Compound, Space group, Functional, Mean imaginary dielectric constant ε₂ due to interband transitions at wavelengths of 800 to 2500 nm
GeP, P-3m1, r2SCAN+rVV10, 12
SrLaRu2Si2, P4mm, r²SCAN, 18
Ca2RhP, Amm2, r²SCAN, 8.3
ScRhIn2, Cmcm, r²SCAN, 22
Fe-Ni-Rh compound Fe2Ni9Rh, P4/mmm, r²SCAN, 39
Ti-Rh-Cu compound TiRh2Cu, P4/mmm, r²SCAN, 31
CrAgAu6, P4/mmm, r²SCAN, 53
Hf2NiAu3, P4mm, r²SCAN, 14
scandium rhodium silicide Sc3Rh2Si3, Cmcm, r²SCAN, 29
neodymium rhenium boride Nd2Re3B6, C2/c, r²SCAN, 25
hafnium nickel phosphide Hf2NiP2, P63/mmc, r²SCAN, 36
lanthanum iridium zinc silicide La2Ir4ZnSi3, P-4m2, r²SCAN, 27
Lu-Zn compound LuZn12, I4/mmm, r²SCAN, 47
Ru-Rh-Ga compound Ru2RhGa3, P4/mmm, r²SCAN, 16
Pt-Zn-Al compound Pt9ZnAl2, P4/mmm, r²SCAN, 25
Fe-Co compound Fe3Co4, R-3m, r²SCAN, 22
Ti2GaSb3, P-4m2, r²SCAN, 21
tantalum gallium silicide Ta5GaSi2, I4/mcm, r²SCAN, 42
Y-Sc-Ag compound YScAg4, P4/mmm, r²SCAN, 16
Ag-Au-In compound Ag2Au3In, Cmmm, r²SCAN, 25
Ni-Pt compound NiPt5, P-62m, r²SCAN, 60
TiCuGeSi, P4/nmm, r²SCAN, 28
Ta-Nb-Ir compound TaNb2Ir3, P4/mmm, r²SCAN, 16
ordered Hf0.5Zr1.5SnC, P3m1, r²SCAN, 22
MgNiZn2, I4/mmm, r²SCAN, 21
Sc2PtCu2AuAl2, P-4m2, r²SCAN, 26
hafnium titanium zinc nitride Hf2TiZnN, P4/mmm, r²SCAN, 24
yttrium indium nitride Y7In3N2, Cmmm, r²SCAN, 17
La2Ir7Al12, P-6, r²SCAN, 24
Y-Ti-Co compound YTi2Co3, P4/mmm, r²SCAN, 22
Ba2Zn3Ga4Sn, P-4m2, r²SCAN, 28
Zr-Cu-Au compound ZrCuAu2, Pmmn, r²SCAN, 27